{"compound": "TiNi2ZnAl4", "space_group": "I4/mmm", "system": "Mo substituting for Ti, 1 in 4", "method": "PBEsol", "remark": "doubtful: it relaxed to a cell whose proportions differ from the given one's by over 8%", "DOS near EF (about ±0.4 eV) [states/eV per atom]": 0.351}
{"compound": "Sc₅Ti₃As₈", "space_group": "Cm", "method": "BEEF-vdW", "DOS near EF (about ±0.4 eV) [states/eV per atom]": 0.475}
{"compound": "V₇Pd", "space_group": "I4/mmm", "system": "neutral vanadium vacancy (next to 2 Pd and 12 V), 32-atom cell, V-rich", "method": "PBEsol", "formation enthalpy [eV]": 2.87}
{"compound": "Ba3Se2Po", "space_group": "P-3m1", "system": "(10-10) surface, 12.3 Å film", "method": "HISS+SOC", "calculated bandgap [eV]": 1.80}
{"compound": "DyPd₂Sn", "space_group": "Fm3̄m", "method": "PBEsol+SOC", "DOS near EF (about ±0.2 eV) [states/eV per atom]": 2.007, "max. atomic spin moment ms [Bohr magnetons]": 4.587, "maximum on-site orbital magnetic moment (absolute value) [Bohr magnetons]": 2.994, "lab value": "ordered moment = 6.7 μB (L2_1 (Heusler), for Dy)"}
{"compound": "SrAuAg", "space_group": "Pnma", "system": "La substitutional on Sr, 1 in 8", "method": "PBEsol", "DOS near EF (about ±0.4 eV) [states/eV per atom]": 0.414}
{"compound": "CoPd₄Pt₄", "space_group": "Cm", "method": "EAM (force field)", "GH [GPa]": 70.33, "Hill-averaged Young's modulus [GPa]": 194.1, "highest Γ-point phonon frequency of the simulation cell [cm^-1]": 207.9, "VRH Poisson's ratio": 0.380, "aggregate compressional wave velocity VP [km s⁻¹]": 4.726, "polycrystalline transverse sound velocity [km s⁻¹]": 2.078}
{"compound": "delta-AuSn", "space_group": "P6₃/mmc", "system": "Ni substitutional on Au, 1 in 16", "method": "LDA", "remark": "doubtful", "DOS near EF (about ±0.4 eV) [states/eV per atom]": 0.338}
{"compound": "Zr₅Ge₄", "space_group": "P6₃/mcm", "system": "Nb substitutional on Zr (8-fold site), 1 in 20", "method": "PET-MAD-S 1.6 (machine-learned potential)", "ΔE_sub [eV]": 0.57}
{"compound": "ordered In₀.₅Ga₀.₅Bi(110)", "space_group": "I4̄2d", "system": "6.9 Å film", "method": "r2SCAN", "⟨dNN⟩ [Å]": 2.785, "extent of the slab's atomic coordinates along the surface normal [Å]": 5.344, "minimum interatomic distance [Å]": 2.726}
{"compound": "LaCu₂F₆(010)", "space_group": "C2/m", "system": "8.1 Å film", "method": "r2SCAN", "valence band maximum below the vacuum level [eV]": 4.89}
{"compound": "MnNi₃Ga₂(112̄0)", "space_group": "P3̄m1", "system": "8.1 Å film", "method": "LDA", "remark": "doubtful: it includes the strain energy of another functional's geometry", "surface formation energy [J/m2]": 2.06}
{"compound": "hexagonal diamond elemental silicon(101̄1)", "space_group": "P6₃/mmc", "system": "10.3 Å film, hydrogen-capped", "method": "LDA", "electron affinity χ [eV]": 3.97}
{"compound": "HfFeRhIn", "space_group": "F4̄3m", "system": "Pb substitutional on In, 1 in 8", "method": "PBEsol", "ΔE_sub [eV]": 1.03}
{"compound": "chalcopyrite CdSiAs2", "space_group": "I-42d", "method": "SevenNet-l3i5 (machine-learned potential)", "GH [GPa]": 19.70, "Hill-averaged Young's modulus [GPa]": 53.02, "C11 [GPa]": 77.81, "C12 [GPa]": 50.00, "C13 [GPa]": 48.55, "C33 [GPa]": 67.05}
{"compound": "ilmenite-type magnesium titanium trioxide", "system": "Ag substitutional on Ti, 1 in 8", "method": "PBEsol", "total magnetic moment per cell [Bohr magnetons]": 1, "max. atomic spin moment ms [Bohr magnetons]": 0.337}